At the DFT (PBEsol) level, MgRhCuGa (space group F-43m, No. 216) shows a C44 of 80.14 GPa, a ħω_p (directional average) of 7.080 eV, a (ρλ)_avg over directions of 7.988 10⁻¹⁶ Ω m² and a Poisson's ratio (Voigt–Reuss–Hill average) of 0.388.

At the MACE-MPA-0 (machine-learned potential) level, YHfCu4Al2 (space group P-6m2) shows a C44 of 50.21 GPa, a Poisson's ratio (Voigt–Reuss–Hill average) of 0.289, a longitudinal sound velocity vl (polycrystalline) of 4.748 km s⁻¹, a vt (polycrystal) of 2.586 km s⁻¹ and a Debye temperature derived from elastic moduli of 338.2 K.